Simulation summary

PET-MAD-S 1.6 (machine-learned potential) predicts that AsBeGeP (I2<sub>1</sub>2<sub>1</sub>2<sub>1</sub>, #24) has a Hill shear modulus of 56.32 GPa, a VRH-averaged elastic modulus E of 135.4 GPa, a highest Γ-point phonon frequency of the simulation cell of 564.1 cm⁻¹, a polycrystalline Poisson's ratio ν (Hill average) of 0.202, a longitudinal sound speed in the polycrystalline material of 6.020 km/s and a transverse acoustic velocity v<sub>T</sub> in polycrystalline form of 3.679 km/s. vdW-DF-cx predicts that a MoSi2-type AlAu<sub>2</sub>(001) slab (8.8 Å thick layer) has a surface formation energy of 1.76 J/m². GGA-PBEsol gives a Mg atom occupying an In lattice site (site 2 of 5) in ordered InAs<sub>0.4</sub>Sb<sub>0.6</sub> (R3m, #160) (6.67% Mg doping) a lattice constant a of 4.471 angstrom, a c-axis length of 55.19 angstrom, a mean dopant-site bond length (CN = 4) of 2.702 angstrom and a volume change per atom of -0.657 %. HSE gives an ordered Si<sub>0.5</sub>Ge<sub>0.5</sub>O<sub>2</sub>(100) slab (P2<sub>1</sub>, #4) (13.2 Å thick layer) a valence band maximum below the vacuum level of 7.82 eV. GGA-PBEsol gives a D022 Ga<sub>3</sub>Ta(100) slab (7.6 Å thick layer) an average nearest-neighbor distance of 2.669 angstrom, a distance between the top and bottom atomic planes of the slab of 6.074 angstrom and a shortest nearest-neighbor distance of 2.613 angstrom. GGA-PBEsol gives the (110) surface of AlSb (F-43m) (13.1 Å film) an E<sub>vac</sub> − E<sub>CBM</sub> of 4.28 eV. Measurements on it find an electron affinity of 3.65 eV (single crystal, (110) face, photoelectric threshold minus gap). r²SCAN predicts that the (10-10) surface of layered hexagonal AlN (P63/mmc) (11.4 Å film) has an average nearest-neighbor distance of 1.884 angstrom, a distance between the top and bottom atomic planes of the slab of 9.553 angstrom and a shortest nearest-neighbor distance of 1.856 angstrom. HSE06@PBE predicts that a neutral Te-site vacancy in α-molybdenum ditelluride (supercell of 24 atoms) has a calculated largest energy gap near the Fermi level of 0.607 eV and a calculated E<sub>gap</sub> (HOMO-LUMO) of 0.607 eV. When undoped MoTe2 (P63/mmc) is measured, the band gap is 1.0 eV (indirect, bulk). PET-OMat-S (machine-learned potential) gives an ordered Mg<sub>2</sub>Si<sub>0.5</sub>Ge<sub>0.5</sub>(11-20) slab (R-3m, #166) (11.2 Å thick layer) a surface formation energy of 0.77 J/m². GGA-PBE predicts that a (10-10) slab of CV<sub>2</sub> (thickness ~10 Å, Nb replacing the outermost V atoms) has a WF of 3.22 eV. PBE0@PBE predicts that the (110) surface of InAlN2 (I-42d) (5.0 Å film) has a calculated electronic band gap of 2.40 eV. In the lab, Al0.5In0.5N (alloy, wurtzite, P63mc) shows an optical gap of 2.56 eV (film, sputtered on sapphire, degenerate n-type 10^20-10^21 cm-3, Burstein-Moss shifted). r²SCAN predicts that an Au<sub>5</sub>CuSn<sub>6</sub>(10-10) slab (P-3m1, #164) (7.5 Å thick layer) has a WF of 4.34 eV. PET-OMat-S (machine-learned potential) predicts that PdAs<sub>2</sub> (palladium diarsenide) (C2/c, #15) has a Hill shear modulus of 33.30 GPa, a VRH-averaged elastic modulus E of 87.05 GPa, a polycrystalline Poisson's ratio ν (Hill average) of 0.307, a longitudinal sound speed in the polycrystalline material of 4.162 km/s, a transverse acoustic velocity v<sub>T</sub> in polycrystalline form of 2.196 km/s and a Debye temperature from elastic constants of 266.9 K. DFT-LDA gives Hf2Pt2S7Se (P1) a calculated largest energy gap near the Fermi level of 0.377 eV and a calculated E<sub>gap</sub> (HOMO-LUMO) of 0.377 eV. GGA-PBEsol gives a neutral Te vacancy in HgTe (F-43m) (32-atom cell, Te-rich) (remark: doubtful) a formation enthalpy of 2.40 eV. GGA-PBE gives a F atom occupying an O lattice site in rutile-type ruthenium dioxide (1 of 16 replaced) a density of states within about 0.4 eV of the Fermi energy of 0.609 states/eV per atom. GGA-PBEsol gives the (111) surface of LaB<sub>6</sub> (lanthanum hexaboride) (Pm-3m, #221) (11.9 Å thick layer) an average nearest-neighbor distance of 1.832 angstrom, a distance between the top and bottom atomic planes of the slab of 10.26 angstrom and a shortest nearest-neighbor distance of 1.614 angstrom. GFN1-xTB (tight binding) gives Al<sub>3</sub>As<sub>2</sub>GaP<sub>2</sub> (Pm, #6) a V/N of 21.8 Å^3/atom. GGA-PBEsol gives ordered Si<sub>0.5</sub>Ge<sub>0.5</sub> (C2/c, #15) a shortest distance between non-H atoms of 2.355 angstrom. DFT-LDA predicts that ordered GeS<sub>0.5</sub>Se<sub>0.5</sub> (P2<sub>1</sub>/m, #11) has an average electron effective mass of 0.24 mₑ. MACE-MPA-0 (machine-learned potential) gives Al<sub>2</sub>As<sub>8</sub>Ga<sub>5</sub>In (Cm, #8) a Hill shear modulus of 30.60 GPa, a VRH-averaged elastic modulus E of 79.43 GPa, a highest Γ-point phonon frequency of the simulation cell of 335.8 cm⁻¹, an enthalpy of mixing ΔH<sub>mix</sub> from the Cm end members In<sub>3</sub>Ga<sub>5</sub>As<sub>8</sub> and Al<sub>3</sub>Ga<sub>5</sub>As<sub>8</sub> of 3.039 meV/atom, a polycrystalline Poisson's ratio ν (Hill average) of 0.298 and an empirically estimated Vickers hardness of 4.620 GPa. PBE+D3(BJ) gives In<sub>3</sub>La (Pm-3m, #221) (remark: doubtful) a Fermi velocity averaged over the Fermi surface of 4.822 10⁵ m/s. GGA-PBE gives a neutral Mn-site vacancy in NaMnO<sub>2</sub> (sodium manganese dioxide) (P2/c, #13) (supercell of 32 atoms) a total magnetization of the cell of 1 Bohr magnetons and a largest local spin magnetic moment μ<sub>spin</sub> of 3.009 Bohr magnetons. LDA (VWN) predicts that a L12 PdPt<sub>3</sub>(111) slab (11.4 Å thick layer) (remark: doubtful: it includes the strain energy of another functional's geometry) has a surface formation energy of 2.10 J/m². r²SCAN+SOC gives a Ti atom occupying a Zr lattice site in CHf<sub>2</sub>N<sub>2</sub>Zr (I4/mmm, #139) (1 of 5 replaced) (remark: doubtful: it includes the strain energy of another functional's geometry) a substitutional energy of 0.07 eV. GGA-PBE predicts that a Zn atom occupying an Al lattice site in vanadium aluminum carbide MAX phase (P6<sub>3</sub>/mmc, #194) (1 of 8 replaced) has a density of states within about 0.4 eV of the Fermi energy of 0.580 states/eV per atom. GGA-PBEsol gives a free-standing 2D crystal of ordered GaTe0.5Se0.25S0.25 (remark: doubtful) a valence band maximum below the vacuum level of 5.57 eV. HSE06+D3(BJ) gives Ga<sub>5</sub>InP<sub>6</sub> (Cm, #8) a calculated largest energy gap near the Fermi level of 2.219 eV and a calculated E<sub>gap</sub> (HOMO-LUMO) of 2.219 eV. r²SCAN+D3(BJ) gives C substituting for N in AgNO2 (Imm2) (1 in 8) a lattice constant a of 3.206 angstrom, a lattice parameter b of 6.330 angstrom, a c-axis length of 5.130 angstrom, a mean dopant-site bond length (CN = 2) of 1.235 angstrom and a volume change per atom of -0.151 %. GGA-PBE predicts that the (010) surface of InAl3As4 (Cm) (8.2 Å film) has an E<sub>vac</sub> − E<sub>CBM</sub> of 3.98 eV. RPBE predicts that Al<sub>2</sub>C<sub>4</sub>TaTi<sub>5</sub> (P3m1, #156) has a formation energy per atom of -0.78 eV per atom. GGA-PBEsol gives ThCr2Si2-type As<sub>2</sub>BaPd<sub>2</sub> a V/N of 20.6 Å^3/atom.